Relaxed structures from a DFT study of Hf on In's site near the interface of amorphous HfO2 on amorphous In3GaZn2O8

They can include metastable forms and reference structures, such as a clean host or a free molecule. Learned potentials proposed many of the starting structures, and made any amorphous part.

A periodic cell (Ga10Hf41In29O160Zn20, net moment 1 μB), relaxed in HSE06:
260
Lattice="11 0 0 0 11 0 0 0 26.6804" pbc="T T T"
In 1.755 9.201 0.248
O 4.36 5.694 0.322
O 4.949 0.021 0.523
O 3.511 8.24 0.697
Hf 9.486 1.968 0.775
Ga 0.921 4.098 0.772
O 10.538 5.383 0.918
O 0.481 7.706 1.047
Zn 5.061 1.89 1.088
O 7.024 5.338 1.454
Zn 6.913 7.423 1.472
O 8.884 7.373 1.516
O 7.425 9.665 1.489
O 0.518 2.571 1.84
In 9.61 9.451 1.761
O 0.695 10.158 1.842
In 1.816 0.939 2.006
O 1.967 5.043 2.02
In 4.817 9.521 1.973
In 3.685 6.492 2.098
O 9.293 0.541 2.319
In 8.913 5.317 2.342
Zn 7.231 0.392 2.374
O 3.535 2.148 2.398
Ga 0.756 6.455 2.408
O 6.461 2.291 2.454
Zn 5.98 4.147 2.505
O 9.143 3.226 2.612
O 5.37 7.632 2.759
O 3.079 10.409 2.917
O 2.141 7.367 3.245
Zn 3.064 3.787 3.332
O 4.614 5.032 3.468
O 5.743 10.705 3.545
O 10.501 5.991 3.655
In 1.516 9.239 3.712
Zn 4.188 0.849 3.828
O 10.221 9.133 3.84
Zn 7.798 2.484 3.924
In 0.007 3.364 3.954
O 0.707 1.274 4.217
O 7.893 5.634 4.217
In 9.958 0.153 4.477
In 5.743 6.596 4.681
In 9.223 7.418 4.676
O 8.009 0.687 4.837
O 1.846 3.955 4.784
O 7.256 8.1 4.864
In 6.612 9.938 5.324
O 3.474 1.339 5.494
O 7.054 3.107 5.63
O 9.777 3.639 5.577
O 3.822 6.911 5.689
Ga 8.084 4.666 5.828
O 1.838 9.28 5.755
In 1.529 1.168 6.231
In 2.594 5.261 6.226
O 4.73 9.718 6.338
O 6.325 5.513 6.352
O 10.659 0.071 6.494
O 9.891 7.954 6.548
Ga 3.344 8.471 6.536
Ga 4.255 0.424 6.908
In 7.635 1.448 6.884
Zn 5.508 3.605 6.873
Zn 0.304 9.2 6.97
O 7.462 10.392 7.177
O 5.579 1.587 7.386
O 8.846 5.32 7.404
O 3.832 4.261 7.499
O 1.008 5.517 7.479
In 10.568 3.971 7.641
O 2.732 0.314 7.906
O 0.847 2.265 7.912
Ga 9.159 7.049 7.931
O 9.066 2.322 8.044
Zn 6.368 6.068 8.166
O 2.834 8.112 8.277
In 10.298 0.592 8.552
O 7.545 7.564 8.728
O 6.341 4.098 8.805
O 0.478 9.78 8.86
Zn 1.471 6.725 8.973
In 7.044 9.683 9.07
Zn 2.14 1.944 9.349
O 10.413 7.026 9.286
Zn 5.434 1.342 9.398
In 4.31 4.476 9.54
In 2.616 9.809 9.518
O 5.025 10.406 9.565
O 7.296 1.261 9.735
In 8.021 3.357 9.741
O 9.042 10.05 9.731
O 10.027 4.243 9.78
O 5.272 6.432 9.819
O 3.995 2.466 9.893
O 2.663 5.662 10.252
Ga 10.506 8.808 10.256
O 10.426 1.208 10.51
O 2.319 0.46 10.743
O 1.325 8.041 10.72
Ga 9.8 5.909 10.774
In 7.005 7.066 10.973
In 3.773 7.206 11.098
In 8.528 0.588 11.249
O 1.652 2.974 11.187
O 8.008 5.28 11.166
O 6.651 9.084 11.153
O 9.167 7.67 11.322
O 3.577 9.162 11.543
Ga 5.169 10.143 11.522
In 10.613 3.039 11.564
Zn 0.754 0.393 11.838
O 8.522 2.715 11.769
In 3.565 1.925 11.924
O 4.041 4.069 12.125
In 2.036 4.793 12.109
O 10.801 9.698 12.09
O 5.427 0.886 12.23
O 10.876 5.241 12.168
O 5.392 6.76 12.535
In 1.32 8.332 12.791
Zn 8.056 4.225 12.898
O 8.069 10.714 13.031
In 9.118 8.804 13.077
O 10.836 1.53 13.158
O 2.579 6.6 13.201
Ga 4.979 5.108 13.269
O 2.629 1.027 13.579
O 5.208 9.866 13.684
O 6.403 4.112 13.799
O 10.695 7.505 13.87
O 1.236 3.948 13.962
Zn 5.868 8.056 13.967
O 7.729 7.762 14.106
Hf 6.371 0.417 14.206
Zn 3.379 10.381 14.333
O 9.199 4.625 14.421
Hf 10.981 5.596 14.371
Zn 9.79 0.753 14.688
Hf 1.196 2.049 14.685
O 2.232 8.784 14.671
O 4.334 5.312 15.014
O 5.228 1.936 15.098
Hf 3.139 7.001 15.342
O 8.088 0.45 15.4
O 0.496 10.976 15.403
Zn 8.3 6.732 15.567
O 10.44 2.46 15.672
O 4.898 7.985 15.672
Hf 5.84 3.904 15.767
O 1.49 5.929 15.836
O 2.465 2.401 16.242
O 5.874 10.777 16.195
O 10.017 5.966 16.265
O 3.125 10.739 16.299
O 7.503 2.812 16.398
Hf 9.259 3.891 16.435
O 6.983 5.448 16.392
Hf 1.377 9.758 16.669
Hf 4.358 1.229 16.844
O 7.652 7.944 17.073
Hf 5.822 8.94 17.196
Hf 7.796 0.921 17.323
O 4.699 3.394 17.347
O 2.506 7.841 17.286
O 10.807 8.304 17.39
O 0.132 4.116 17.616
Hf 0.65 6.432 17.65
O 9.486 10.694 17.689
Hf 2.004 3.318 17.926
O 8.64 4.656 18.235
O 5.954 1.272 18.33
O 9.238 2.069 18.307
Hf 7.089 6.028 18.355
O 5.319 7.392 18.426
Hf 9.051 8.817 18.351
O 4.506 9.896 18.533
O 7.233 10.028 18.528
O 1.29 10.683 18.485
O 3.368 1.902 18.683
O 2.186 5.19 18.714
O 0.889 2.136 19.15
Hf 10.483 0.569 19.263
Hf 5.256 2.996 19.441
Hf 10.05 3.682 19.45
O 6 4.812 19.352
Hf 3.617 8.15 19.362
O 10.689 5.886 19.519
O 8.356 7.194 19.505
O 1.502 7.732 19.748
O 10.023 9.496 20.02
Hf 5.912 10.696 20.036
Hf 2.513 0.661 20.072
O 6.822 2.421 20.536
Hf 1.536 5.799 20.632
O 4.524 1.026 20.725
O 3.633 6.58 20.652
O 2.734 9.704 20.733
O 9.84 1.958 20.78
O 8.726 4.499 20.762
O 5.095 9.032 20.915
O 0.664 0.189 21.02
O 0.516 4.007 21.028
O 4.312 3.687 21.142
Hf 9.314 6.351 21.146
Hf 0.726 9.079 21.197
O 7.332 10.64 21.399
O 2.332 1.929 21.696
O 0.115 7.006 21.889
Hf 7.479 3.486 22.006
Hf 0.385 2.175 22.07
O 8.051 7.618 22.103
Hf 4.399 5.491 22.204
O 6.424 5.203 22.391
O 2.273 5.648 22.527
Hf 4.165 2.139 22.642
Hf 3.931 9.122 22.592
Hf 8.222 9.532 22.682
O 1.99 8.56 22.816
O 10.229 9.445 22.832
O 4.188 0.023 23.121
O 8.885 5.381 23.091
O 6.165 2.36 23.288
O 4.854 7.35 23.282
O 8.74 2.726 23.463
O 4.037 4.055 23.608
O 0.615 0.698 23.764
O 0.384 3.258 23.805
Hf 7.287 6.559 23.791
Hf 1.38 6.873 23.829
O 7.355 8.6 24.295
O 8.585 10.951 24.27
O 3.229 1.849 24.558
Hf 9.711 4.242 24.629
Hf 10.505 10.292 24.701
Hf 7.432 1.718 24.77
O 3.777 9.168 24.846
O 10.956 5.931 24.904
O 6.117 0.139 24.955
O 5.809 5.74 25.014
O 2.842 6.296 25.032
O 0.592 8.546 25.219
Hf 4.091 0.099 25.262
Hf 1.193 1.938 25.285
O 8.454 6.051 25.501
Hf 3.96 4.265 25.583
Hf 4.516 7.35 25.59
O 8.275 3.294 25.932
Hf 7.297 9.848 26.074
O 10.676 0.729 26.223
O 5.436 3.056 26.237
O 10.725 3.201 26.203
O 9.317 9.155 26.21
O 2.26 3.502 26.31
Zn 6.881 4.693 26.338
O 2.27 0.273 26.412
Hf 10.058 7.112 26.371
O 6.081 8.258 26.546
O 7.941 0.874 26.673

A periodic cell (Ga20Hf81In59O320Zn40, charge +1), relaxed in HSE06:
520
Lattice="11 11 0 -11 11 0 0 0 26.6804" pbc="T T T"
In 1.747 9.2 0.248
O 4.359 5.714 0.32
O 4.337 16.785 0.344
In 1.717 20.244 0.266
O -5.939 11.013 0.525
O 4.934 11.047 0.545
O -7.528 8.288 0.725
O 3.505 8.253 0.708
Ga 0.847 4.071 0.752
Hf -1.517 12.961 0.779
Ga 0.906 15.108 0.785
O -0.493 5.377 0.923
O -0.45 16.416 0.939
In -1.356 1.824 0.959
O 0.45 7.741 1.082
Zn -5.893 12.884 1.088
Zn 5.021 12.9 1.117
O 0.406 18.786 1.11
O -3.953 5.323 1.443
Zn 6.888 7.409 1.428
O -3.984 16.323 1.446
Zn -4.081 7.402 1.471
O -3.551 9.677 1.522
O 7.399 9.669 1.452
O -2.151 18.366 1.541
O -2.122 7.369 1.564
In -1.384 9.441 1.763
In -1.398 20.409 1.789
O 0.609 2.584 1.919
O 0.695 10.174 1.862
In -9.086 11.947 1.915
O 0.534 13.583 1.869
O 0.693 21.22 1.891
O 1.95 5.055 1.967
In -6.162 9.522 1.966
In 4.835 9.522 1.965
In 1.834 11.937 1.968
O 1.953 16.068 2.028
In 3.669 6.504 2.088
In 3.662 17.531 2.124
Zn 7.201 11.425 2.272
O -1.695 11.548 2.338
In -2.103 16.32 2.341
In -2.087 5.27 2.366
Ga 0.742 6.449 2.397
Zn -3.763 11.395 2.397
O 3.51 13.147 2.436
O -7.409 13.158 2.411
Zn 5.948 15.139 2.435
Ga 0.731 17.476 2.415
O 9.219 11.408 2.482
O -4.506 13.301 2.464
O 6.42 13.285 2.518
Zn -5.046 15.142 2.49
O -1.839 14.237 2.627
O -1.829 3.201 2.775
O -5.628 7.637 2.777
O 5.368 7.627 2.755
O -7.897 10.423 2.919
O 3.083 10.404 2.915
Zn 3.026 3.811 3.269
O 2.13 7.352 3.253
Zn 3.055 14.807 3.324
O 2.111 18.388 3.263
O 4.602 5.037 3.457
O 5.754 10.708 3.536
O 4.615 16.036 3.45
O -5.256 10.713 3.564
O -0.506 6.011 3.657
In 1.516 9.232 3.684
O -0.515 16.986 3.664
In 1.511 20.277 3.696
Zn 4.188 11.835 3.838
O -0.778 9.145 3.853
Zn -6.815 11.854 3.856
Zn -3.185 13.498 3.935
O -0.765 20.1 3.876
In 0.005 3.32 4.009
Zn 7.751 13.438 3.973
In 0.012 14.364 3.951
O -3.102 5.636 4.243
O 0.687 12.281 4.247
O -3.116 16.633 4.223
O 0.65 1.257 4.315
In 9.914 11.115 4.532
In -1.049 11.158 4.475
O 1.847 3.985 4.75
In -5.246 6.58 4.674
In 5.739 6.596 4.669
In -1.782 7.413 4.655
In -1.786 18.4 4.685
O -2.991 11.69 4.843
O 1.838 14.976 4.778
O -3.741 8.104 4.858
O 7.255 8.105 4.864
O 7.983 11.679 4.946
In -4.397 9.931 5.324
In 6.605 9.947 5.319
O -7.55 12.311 5.519
O 3.457 12.322 5.499
O -1.195 3.677 5.637
O -3.954 14.1 5.637
O -1.234 14.619 5.562
O 3.812 6.908 5.675
O -9.176 9.316 5.742
O 1.815 9.288 5.729
O 7.065 14.101 5.687
O 3.806 17.909 5.669
Ga -2.93 15.66 5.831
Ga -2.906 4.658 5.852
In 2.588 5.254 6.216
In 1.517 12.125 6.237
In 2.591 16.261 6.232
O -6.277 9.704 6.333
O 4.709 9.713 6.306
In -9.491 12.083 6.265
O -4.684 16.518 6.346
O -4.687 5.519 6.355
O -1.119 7.924 6.537
Ga -7.676 8.471 6.513
Ga 3.323 8.472 6.51
O -0.363 11.047 6.491
O 10.619 11.011 6.535
O -1.115 18.918 6.556
Ga -6.754 11.402 6.928
Ga 4.238 11.408 6.913
In -3.377 12.439 6.891
Zn -5.5 14.594 6.877
Zn 5.506 14.602 6.884
Zn 0.288 9.177 6.962
In 7.605 12.425 6.962
Zn 0.301 20.158 6.989
O -3.55 10.384 7.168
O 7.406 10.359 7.204
O -2.187 5.302 7.449
O -5.431 12.574 7.381
O 5.547 12.576 7.398
O -2.157 16.295 7.399
O 3.832 4.269 7.492
O 1.012 5.497 7.48
O 3.829 15.265 7.5
O 0.996 16.494 7.474
In -0.44 14.948 7.637
In -0.431 3.957 7.665
O 0.837 2.228 7.919
Ga -1.855 7.036 7.929
O -8.277 11.266 7.921
O 2.712 11.28 7.902
O 0.838 13.242 7.904
Ga -1.854 18.021 7.94
O -1.935 13.306 8.033
O -1.932 2.304 8.066
Zn -4.642 6.056 8.174
O 2.803 8.107 8.241
Zn -4.659 17.054 8.168
O 2.782 19.1 8.236
In -0.714 11.574 8.552
In 10.284 11.569 8.573
O -3.468 7.561 8.719
O -3.466 18.531 8.732
O 0.459 9.764 8.845
O -4.668 15.082 8.797
O 6.328 15.086 8.809
O 0.458 20.756 8.871
Zn 1.466 6.713 8.972
Zn 1.459 17.701 8.978
In 7.019 9.643 9.086
In -3.964 9.666 9.065
O -0.597 7.014 9.278
O -0.596 18.004 9.289
Zn -5.566 12.332 9.407
Zn 5.413 12.317 9.417
Zn -8.878 12.918 9.361
Zn 2.121 12.923 9.352
In 4.295 4.46 9.544
In -8.409 9.766 9.535
In 2.599 9.777 9.523
O -5.961 10.397 9.549
In 4.301 15.462 9.55
O 5.005 10.384 9.57
In -2.986 3.359 9.746
O -1.97 10.042 9.719
O 9.018 10.033 9.736
O -3.701 12.26 9.721
O 7.282 12.258 9.718
In -2.985 14.348 9.743
O -0.972 4.228 9.786
O -5.739 6.42 9.828
O 5.258 6.411 9.827
O -0.982 15.224 9.773
O -7.018 13.448 9.879
O 3.975 13.451 9.885
O 2.651 5.651 10.246
Ga -0.507 8.795 10.248
O 2.65 16.649 10.247
Ga -0.514 19.791 10.263
O -0.589 1.188 10.523
O -0.585 12.194 10.506
O 1.314 8.038 10.7
O -8.694 11.436 10.743
O 2.305 11.439 10.735
O 1.316 19.033 10.716
Ga -1.207 5.898 10.771
Ga -1.211 16.889 10.775
In 6.993 7.037 10.988
In -4.003 7.054 10.978
In 3.768 7.172 11.134
O -4.346 9.073 11.149
In 3.766 18.17 11.139
O 1.643 2.954 11.181
O -2.999 5.267 11.158
O 6.626 9.053 11.151
In -2.483 11.575 11.248
In 8.504 11.581 11.247
O 1.641 13.957 11.181
O -3 16.255 11.163
O -1.842 7.658 11.315
O -1.847 18.651 11.322
O -7.417 9.143 11.508
O 3.559 9.137 11.538
Ga -5.83 10.128 11.516
Ga 5.15 10.119 11.534
In -0.397 3.021 11.577
In -0.397 14.021 11.572
O -2.493 2.704 11.764
Zn -10.255 11.375 11.848
Zn 0.746 11.379 11.841
O -2.488 13.699 11.767
In -7.442 12.909 11.918
In 3.551 12.912 11.92
O 4.038 4.059 12.106
In 2.025 4.774 12.103
O -0.209 9.683 12.076
O 4.037 15.063 12.106
In 2.024 15.774 12.107
O -0.214 20.679 12.088
O -0.133 5.225 12.162
O -5.577 11.876 12.213
O 5.412 11.873 12.216
O -0.135 16.22 12.163
O -5.598 6.745 12.543
O 5.397 6.739 12.544
In 1.315 8.319 12.778
In 1.301 19.31 12.79
Zn -2.959 4.21 12.9
Zn -2.956 15.2 12.905
O -2.935 10.703 13.03
O 8.042 10.692 13.017
In -1.886 8.79 13.075
In -1.897 19.792 13.078
O -0.173 1.515 13.159
O 2.59 6.59 13.166
O -0.175 12.513 13.156
O 2.592 17.591 13.165
Ga 4.967 5.087 13.273
Ga 4.97 16.091 13.269
O -8.377 12.01 13.566
O 2.615 12.011 13.569
O -5.797 9.855 13.669
O 5.195 9.853 13.674
O -4.611 15.091 13.8
O 6.388 15.091 13.799
O 1.232 3.934 13.95
O -0.306 7.487 13.852
O -0.318 18.481 13.86
Zn -5.132 8.048 13.976
Zn 5.861 8.045 13.978
O 1.227 14.932 13.955
O -3.272 7.749 14.105
O 7.721 7.742 14.102
Hf -4.636 11.408 14.211
Hf 6.356 11.411 14.207
Zn -7.625 10.368 14.329
Zn 3.366 10.37 14.337
O -1.809 4.599 14.414
Hf -0.033 5.578 14.366
O -1.813 15.602 14.422
Hf -0.035 16.574 14.374
O -8.77 8.768 14.649
Hf 1.196 2.035 14.682
O 2.227 8.768 14.653
Zn -1.217 11.736 14.695
Zn 9.791 11.745 14.703
Hf 1.186 13.031 14.69
O 4.322 5.302 15.011
O 4.317 16.303 15.006
O -5.781 12.925 15.098
O 5.211 12.924 15.098
Hf 3.129 6.998 15.343
Hf 3.133 17.998 15.344
O -10.506 10.96 15.396
O 0.492 10.961 15.403
O -2.922 11.44 15.402
O 8.075 11.457 15.383
Zn -2.713 6.726 15.577
Zn -2.711 17.721 15.572
O -0.551 2.453 15.665
O -6.107 7.979 15.674
O 4.889 7.977 15.676
O -0.568 13.447 15.669
O 1.481 5.916 15.82
Hf -5.17 14.894 15.772
Hf 5.823 14.9 15.772
O 1.48 16.92 15.821
O -5.138 10.765 16.187
O 5.869 10.766 16.191
O -8.533 13.387 16.233
O 2.455 13.381 16.243
O -0.994 5.955 16.251
O -7.88 10.723 16.289
O 3.12 10.721 16.299
O -0.993 16.95 16.263
Hf -1.747 3.872 16.434
O -4.047 5.453 16.39
O -3.508 13.803 16.401
O 7.486 13.811 16.388
Hf -1.747 14.876 16.444
O -4.028 16.437 16.395
Hf -9.628 9.745 16.673
Hf 1.37 9.748 16.684
Hf -6.655 12.214 16.844
Hf 4.347 12.217 16.848
O -3.353 7.942 17.078
O 7.639 7.936 17.069
Hf -5.184 8.937 17.2
Hf 5.812 8.932 17.203
O 2.482 7.831 17.271
Hf -3.208 11.917 17.328
Hf 7.783 11.92 17.312
O -6.32 14.396 17.348
O 4.676 14.385 17.345
O 2.489 18.833 17.265
O -0.205 8.295 17.394
O -0.201 19.295 17.384
O 0.133 4.126 17.604
Hf 0.641 6.421 17.64
O 0.134 15.107 17.612
Hf 0.649 17.422 17.645
O -1.518 10.691 17.694
O 9.466 10.691 17.671
Hf 2.009 3.322 17.912
Hf 2.009 14.312 17.925
O -1.757 2.086 18.247
O -2.366 4.666 18.22
O -2.362 15.65 18.24
O -5.057 12.271 18.327
O 5.948 12.269 18.331
O -1.761 13.069 18.3
Hf -1.958 19.812 18.344
Hf -3.921 6.028 18.356
O -5.69 7.396 18.432
O 5.311 7.386 18.435
Hf -1.956 8.816 18.36
Hf -3.916 17.02 18.358
O -6.5 9.901 18.528
O 4.497 9.891 18.538
O -3.775 10.032 18.53
O 7.222 10.021 18.527
O -9.716 10.682 18.475
O 1.289 10.678 18.493
O 2.178 5.19 18.717
O -7.639 12.9 18.68
O 3.365 12.89 18.688
O 2.185 16.185 18.71
O 0.892 2.143 19.127
Hf -0.521 0.577 19.229
O 0.892 13.136 19.156
Hf -0.516 11.567 19.266
O 5.977 15.815 19.335
Hf -0.955 3.69 19.435
Hf 3.623 8.148 19.392
Hf -7.376 8.156 19.385
Hf -5.76 13.992 19.441
Hf 5.251 13.996 19.449
O -4.998 15.8 19.358
O -0.315 5.898 19.514
O -2.661 7.2 19.517
Hf -0.945 14.678 19.451
O -0.307 16.878 19.516
O -2.641 18.185 19.497
O 1.509 18.73 19.746
O 1.512 7.737 19.77
O -0.976 9.496 20.025
Hf -5.102 10.708 20.034
Hf 5.905 10.689 20.036
O -0.986 20.493 20.004
Hf -8.511 11.684 20.082
Hf 2.514 11.666 20.09
O -4.191 13.403 20.531
O 6.832 13.45 20.524
Hf 1.525 5.793 20.635
Hf 1.544 16.796 20.633
O -1.175 1.956 20.707
O -2.285 4.517 20.739
O 3.632 6.564 20.66
O -8.283 9.723 20.739
O -6.498 12.036 20.729
O 4.53 12.03 20.732
O 3.632 17.573 20.66
O 2.73 9.711 20.756
O -1.157 12.954 20.775
O -2.271 15.491 20.77
O -5.928 9.038 20.907
O 5.082 9.023 20.92
O 0.481 4.006 21.038
O -10.367 11.198 21.001
O 0.661 11.192 21.029
O 0.518 15.002 21.035
Hf -1.698 6.359 21.146
Hf -1.684 17.344 21.14
Hf 0.719 9.08 21.21
O -6.692 14.69 21.153
O 4.312 14.686 21.157
Hf 0.714 20.084 21.184
O -3.688 10.636 21.402
O 7.326 10.637 21.397
O -8.709 12.937 21.712
O 2.338 12.925 21.719
O 0.105 7.005 21.897
O 0.12 17.99 21.882
Hf -3.546 14.486 21.993
Hf 7.503 14.49 22.006
Hf 0.312 2.159 22.077
O -2.941 7.628 22.131
Hf 0.384 13.175 22.072
O -2.964 18.603 22.084
Hf 4.389 5.492 22.221
Hf 4.403 16.492 22.223
O -4.581 5.209 22.403
O -4.584 16.211 22.392
O 2.259 5.649 22.534
O 2.271 16.637 22.537
Hf -7.088 9.138 22.594
Hf 3.917 9.135 22.605
Hf -6.866 13.145 22.645
Hf -2.802 9.545 22.7
Hf 8.232 9.511 22.654
Hf 4.182 13.149 22.66
O 1.977 8.563 22.835
O -0.785 9.445 22.847
O 1.975 19.566 22.819
O -0.76 20.406 22.796
O -2.139 5.361 23.087
O -6.807 11.037 23.126
O 4.211 11.03 23.133
O -2.111 16.396 23.101
O -2.096 2.613 23.292
O -6.184 7.374 23.275
O 4.826 7.362 23.294
O -4.844 13.371 23.292
O 6.208 13.354 23.274
O -2.256 13.734 23.433
O 4.021 4.055 23.625
O 4.056 15.052 23.637
O 0.604 0.685 23.72
O 0.432 3.259 23.82
Hf -3.731 6.585 23.806
Hf 1.361 6.868 23.833
O 0.61 11.697 23.778
O 0.377 14.256 23.818
Hf -3.712 17.565 23.793
Hf 1.369 17.873 23.817
O -3.719 8.648 24.299
O 7.358 8.604 24.279
O 8.616 10.899 24.256
O -2.406 10.971 24.269
Hf -1.275 4.219 24.558
O -7.786 12.839 24.566
O 3.218 12.838 24.569
Hf -1.296 15.246 24.62
Hf -0.502 10.291 24.705
Hf -3.549 12.722 24.74
Hf 7.542 12.695 24.69
Hf -0.475 21.255 24.685
O -0.058 5.921 24.918
O -7.243 9.203 24.854
O 3.758 9.186 24.861
O -4.871 11.164 24.943
O -0.047 16.929 24.914
O -5.237 5.807 25.023
O 2.827 6.294 25.043
O 6.131 11.179 24.973
O -5.196 16.756 25.007
O 2.827 17.319 25.046
O 0.578 8.544 25.236
O 0.602 19.517 25.24
Hf 1.172 1.913 25.256
Hf -6.879 11.119 25.264
Hf 4.108 11.113 25.271
Hf 1.188 12.945 25.29
O -2.942 3.496 25.501
O -2.58 6.236 25.49
O -2.549 17.072 25.515
Hf 3.897 4.282 25.594
Hf -6.505 7.399 25.605
Hf 4.511 7.36 25.579
Hf 3.905 15.348 25.607
O -2.747 14.306 25.903
Hf -3.726 9.873 26.104
Hf 7.32 9.874 26.057
O -0.147 0.578 26.189
O -0.385 3.125 26.212
O -1.701 9.175 26.225
O -0.32 11.735 26.243
O -0.298 14.212 26.227
O -1.682 20.141 26.219
O 2.197 3.497 26.298
Zn -4.191 4.71 26.316
O -5.619 14.095 26.276
O 2.227 14.523 26.311
Zn -4.159 15.68 26.325
Hf -0.97 7.116 26.372
O 2.269 11.284 26.446
O 5.306 14.198 26.419
Hf -0.95 18.113 26.368
O 6.07 8.281 26.522
O -8.615 11.295 26.505
O -4.956 8.302 26.607
O 7.963 11.953 26.639
O -3.059 11.891 26.676
